Calculated properties

Compound & System & Method & Remark & ⁷¹Ga quadrupole coupling constant (C_Q) [MHz] \\
\hline
melt-quenched amorphous InGaZnO₄ (quench rate 3 K/ps) & Ga atom (bonded to 4 O; 3.65 Å from the defect) at an O vacancy (charge 0; the missing O was bonded to 1 In and 2 Ga; nearest metals Ga at 1.5 Å, Ga at 1.7 Å, In at 2.4 Å, In at 3.2 Å and Ga at 3.6 Å) & LAK on r2SCAN geometries & such values missed their lab check; a learned potential made the glass & 13.0 \\